Simulation summary

Q: What does r2SCAN+rVV10 give for fluorinated rutile GeO2(110), with 5.6 terminal F and 5.6 bridging F per nm², after adsorbing 3.7 HF per nm² (1.07 nm² cell) (remark: a rebuilt layer, which a real surface needn't reach; from a provisional projection; sensitive to the slab's thickness)?
A: The mean ICOHP of the intact back bonds to F, O before the modification (lifted surface Ge bonded to 1 F of the added atoms) is -5.74 eV and the mean ICOHP of the intact back bonds to F, O after the modification (lifted surface Ge bonded to 1 F of the added atoms) is -5.39 eV.